DFT results

- C15 CaPt$_{2}$(100) surface, terminated by Ca over 2 Pt and, on the other side, terminated by 2 Pt over Ca: DFT-r2SCAN average surface energy of the two slab faces 1.48 J/m2, directionally averaged mean tensile surface stress f 1.8 N/m
- cubic perovskite SrNbO3 (Pm-3m), (210) surface, ending in half a plane of NbO2 over SrO: DFT-r2SCAN average surface energy of the two slab faces 1.49 J/m2, directionally averaged mean tensile surface stress f 0.9 N/m
- Lu5Ru2O12 (C2/m), (001) surface, ending in Lu over 2 O, Lu and 2 O and, on the other side, ending in O over LuO: DFT-r2SCAN average surface energy of the two slab faces 1.51 J/m2, directionally averaged mean tensile surface stress f -0.9 N/m
- Ga2 Ge1 Mg1 N4(110) surface (#121), terminated by N over 2 Ga and, on the other side, terminated by MgGeN$_{2}$ over N: DFT-r2SCAN average surface energy of the two slab faces 1.98 J/m2, energy of occupied surface states above the valence band maximum 0.35 eV, depth of empty surface states below the conduction band minimum 0.17 eV, directionally averaged mean tensile surface stress f -0.3 N/m
- Fe6 Ga6 Y1(101) surface (#71), terminated by half a layer of Ga over Ga and 4 Fe and, on the other side, terminated by half a layer of Ga over YFe$_{2}$Ga$_{2}$: DFT-r2SCAN average surface energy of the two slab faces 1.71 J/m2, directionally averaged mean tensile surface stress f 0.4 N/m
- Ca1 Ir2 O6(010) surface (#62), terminated by CaO$_{2}$ over O and, on the other side, terminated by O over O and 2 Ir: DFT-r2SCAN average surface energy of the two slab faces 1.21 J/m2, directionally averaged mean tensile surface stress f -0.2 N/m
- In5 S8(331) surface (#216), terminated by half a layer of S over 2 In and, on the other side, terminated by half a layer of S over In: DFT-r2SCAN average surface energy of the two slab faces 0.14 J/m2, directionally averaged mean tensile surface stress f 0.1 N/m
- kappa-phase Hf$_{9}$Mo$_{4}$Si(10$\bar{1}$1) surface, terminated by Mo over Hf and, on the other side, terminated by Hf over 2 Mo: DFT-r2SCAN average surface energy of the two slab faces 2.34 J/m2, directionally averaged mean tensile surface stress f 2.0 N/m
- Au1 Ba8 Ir1 Pt2(110) surface (#65), terminated by half a layer of Ba over Ba and 2 Pt and, on the other side, terminated by half a layer of Ba over 2 Ba: DFT-r2SCAN average surface energy of the two slab faces 0.56 J/m2, directionally averaged mean tensile surface stress f 0.3 N/m
- Hf2 Zn1(101) surface (#139), terminated by Hf over Hf and, on the other side, terminated by Zn over Hf: DFT-r2SCAN average surface energy of the two slab faces 2.09 J/m2, directionally averaged mean tensile surface stress f 2.4 N/m
- Ag1 Mg3 Sr4(100) surface (#123), terminated by 4 Sr over Mg$_{3}$Ag and, on the other side, terminated by Mg$_{3}$Ag over 4 Sr: DFT-r2SCAN average surface energy of the two slab faces 0.62 J/m2, directionally averaged mean tensile surface stress f 0.4 N/m
- Mn1 Ta5(100) surface (#123), terminated by 3 Ta over Ta$_{2}$Mn and, on the other side, terminated by Ta$_{2}$Mn over 3 Ta: DFT-r2SCAN average surface energy of the two slab faces 2.99 J/m2, directionally averaged mean tensile surface stress f 2.5 N/m
- S5 Ta3(01$\bar{1}$) surface (#1), terminated by Ta over 5 S and, on the other side, terminated by 5 S over 5 Ta, 5 S and Ta: DFT-r2SCAN average surface energy of the two slab faces 0.75 J/m2, directionally averaged mean tensile surface stress f -1.1 N/m
- Ir1 Li2 Si3(10$\bar{1}$1) surface (#194), terminated by 2 Si over Ir and, on the other side, terminated by Li over LiSi: DFT-r2SCAN average surface energy of the two slab faces 1.40 J/m2, directionally averaged mean tensile surface stress f 1.0 N/m
- ordered W$_{0.75}$Mo$_{0.25}$S$_{2}$(0001) surface (#187), terminated by S over W, S, S, W, S, S and Mo and, on the other side, terminated by S over W, S, S and Mo: r2SCAN+rVV10 average surface energy of the two slab faces 0.20 J/m2, cleavage energy E$_{cl}$ 24.7 meV Å⁻², directionally averaged mean tensile surface stress f 0.0 N/m
- Cl1 Co2 H3 O3(100) surface (#12), terminated by O$_{2}$H$_{2}$ over 2 Co and, on the other side, terminated by Cl over OH: r2SCAN+U average surface energy of the two slab faces 0.46 J/m2, energy of occupied surface states above the valence band maximum 0.14 eV, depth of empty surface states below the conduction band minimum 0.22 eV, directionally averaged mean tensile surface stress f 0.7 N/m